First-principles data

| Formula | Space group | Case | Functional | Result | experiment |
|---|---|---|---|---|---|
| kotulskite (PdTe) | - | - | r²SCAN | ρ_calc 8.94 g/cm³; energy relative to the most stable decomposition products 23 meV per atom; atomization energy per atom 3.54 eV per atom; density of states at the Fermi energy 0.53 per eV per atom | density 9.18 g/cm³ (kotulskite, nickeline type), cohesive energy 626 kJ/mol (heats of formation) |
| Ga4HfC4 | P-3m1, trigonal | - | r²SCAN | ρ_calc 7.59 g/cm³; energy relative to the most stable decomposition products 351 meV per atom; atomization energy per atom 5.24 eV per atom; density of states at the Fermi energy 0.10 per eV per atom | - |
| Au2SbS2 | C2/m, monoclinic | - | r²SCAN | ρ_calc 7.56 g/cm³; energy relative to the most stable decomposition products 4 meV per atom; atomization energy per atom 3.24 eV per atom | - |
| Li2CaUF8 | I-4 | - | r2SCAN+U | ρ_calc 4.93 g/cm³; energy relative to the most stable decomposition products 4 meV per atom | - |
| GaMgAgTe3 | Cm, monoclinic | - | r²SCAN | ρ_calc 5.08 g/cm³; energy relative to the most stable decomposition products 29 meV per atom; atomization energy per atom 2.92 eV per atom | - |
| Na5Mg3Sb2O10 | P1 | - | r2SCAN+U | ρ_calc 4.31 g/cm³; energy relative to the most stable decomposition products 95 meV per atom | - |
| SnAs | Pm-3m, cubic | - | r²SCAN | ρ_calc 7.10 g/cm³; energy relative to the most stable decomposition products 393 meV per atom; atomization energy per atom 2.72 eV per atom; density of states at the Fermi energy 0.54 per eV per atom | - |
| Bi3La4Se | P2/c, monoclinic | - | r2SCAN+rVV10 | ρ_calc 7.63 g/cm³; energy relative to the most stable decomposition products 15 meV per atom; atomization energy per atom 4.94 eV per atom; density of states at the Fermi energy 0.33 per eV per atom | - |
| Pd2CoTh3 | Cmcm, orthorhombic | ISPIN = 1 | r²SCAN | ρ_calc 11.45 g/cm³; atomization energy per atom 5.67 eV per atom; density of states at the Fermi energy 0.677 per eV per atom | - |
| Ga2Zn3CdCu2S8 | P1, triclinic | - | r²SCAN | ρ_calc 4.37 g/cm³; energy relative to the most stable decomposition products 15 meV per atom; atomization energy per atom 3.47 eV per atom | - |
| TiAsTe | Immm, orthorhombic | - | r2SCAN+rVV10 | ρ_calc 6.91 g/cm³; energy relative to the most stable decomposition products -11 meV per atom; atomization energy per atom 4.27 eV per atom; density of states at the Fermi energy 0.11 per eV per atom | - |
| Nd5Bi4Te | I4/m | - | r2SCAN+rVV10 | ρ_calc 8.33 g/cm³; energy relative to the most stable decomposition products 0 meV per atom; density of states at the Fermi energy 0.24 per eV per atom | - |
| VCu3O4 | Cm, monoclinic | ISPIN = 1 | r2SCAN+U | ρ_calc 5.51 g/cm³ | - |
| NaCd2InTe4 | I-42m | - | r2SCAN+rVV10 | ρ_calc 5.03 g/cm³; energy relative to the most stable decomposition products 25 meV per atom; atomization energy per atom 2.64 eV per atom | - |
| AlMg2AgTe4 | I-42m, tetragonal | - | r2SCAN+rVV10 | ρ_calc 4.53 g/cm³; energy relative to the most stable decomposition products 6 meV per atom; atomization energy per atom 3.28 eV per atom | - |
| BiBaSe3 | P212121, orthorhombic | - | r²SCAN | ρ_calc 6.20 g/cm³; energy relative to the most stable decomposition products -4 meV per atom; atomization energy per atom 3.59 eV per atom | - |
| AlGa2Mn3 | Cmmm, orthorhombic | - | r²SCAN | ρ_calc 6.52 g/cm³; energy relative to the most stable decomposition products -1 meV per atom; atomization energy per atom 3.43 eV per atom; density of states at the Fermi energy 0.34 per eV per atom | - |
| ZrNb5C4 | C2/m | - | r²SCAN | ρ_calc 7.43 g/cm³; energy relative to the most stable decomposition products 86 meV per atom; atomization energy per atom 7.46 eV per atom; density of states at the Fermi energy 0.40 per eV per atom | - |
| HgKAs | P63/mmc, hexagonal | - | r2SCAN+rVV10 | ρ_calc 6.01 g/cm³; energy relative to the most stable decomposition products -39 meV per atom; atomization energy per atom 2.02 eV per atom; density of states at the Fermi energy 0.03 per eV per atom | - |
| CdNa2TeS | Ima2, orthorhombic | - | r²SCAN | ρ_calc 3.84 g/cm³; energy relative to the most stable decomposition products 53 meV per atom; atomization energy per atom 2.65 eV per atom | - |
| alpha-Sr2CrO4 | I4/mmm | - | r²SCAN | ρ_calc 5.38 g/cm³; energy relative to the most stable decomposition products -11 meV per atom; atomization energy per atom 5.43 eV per atom; density of states at the Fermi energy 0.22 per eV per atom | - |
| Cd4KAs3 | R-3m, rhombohedral | - | r2SCAN+rVV10 | ρ_calc 5.73 g/cm³; energy relative to the most stable decomposition products -27 meV per atom; atomization energy per atom 2.26 eV per atom; density of states at the Fermi energy 0.01 per eV per atom | - |
| Sc2ZnO2 | I4/mmm, tetragonal | - | r²SCAN | ρ_calc 4.25 g/cm³; energy relative to the most stable decomposition products 222 meV per atom; atomization energy per atom 5.53 eV per atom; density of states at the Fermi energy 0.18 per eV per atom | - |
| AlNdBa2O5 | P21, monoclinic | - | r²SCAN | ρ_calc 5.78 g/cm³; energy relative to the most stable decomposition products 14 meV per atom | - |